{"formula": "CuAu(101) on a bixbyite-type Sc2O3(110) substrate", "xc": "r2SCAN+rVV10", "remark": "this method failed a lab check: a work of adhesion's change between two substrates", "ideal work of separation [J m-2]": 1.10, "work of adhesion (capped at twice the metal surface energy) [J m-2]": 1.10, "wetting angle [deg]": 102}
{"formula": "WSi2/Si(110) contact, with Bi segregated at the interface", "xc": "r2SCAN with HSE06 band edges", "remark": "this method failed its lab check", "n-type barrier height [eV]": 0.32, "p-type barrier height [eV]": 0.80}